{"compound": "Y4N2Te2Se", "space_group": "C2/m, No. 12", "system": "(20-1) slab, outermost layer half a plane of Se, subsurface YTe", "method": "r2SCAN", "isotropic surface stress f (tensile positive) [N/m]": 1.0}
{"compound": "ordered Hf1.5Ti0.5Sb", "space_group": "Immm, No. 71", "system": "(101) slab, outermost layer half a plane of Hf, subsurface Sb", "method": "r2SCAN", "isotropic surface stress f (tensile positive) [N/m]": 2.2}
{"compound": "CoPt2", "space_group": "I4/mmm", "system": "(101) surface, ending in half a plane of Co over Pt", "method": "r2SCAN", "isotropic surface stress f (tensile positive) [N/m]": 1.8}
{"compound": "B2 ScCo", "system": "(110) slab, outermost layer ScCo, subsurface ScCo", "method": "r2SCAN", "isotropic surface stress f (tensile positive) [N/m]": 0.8}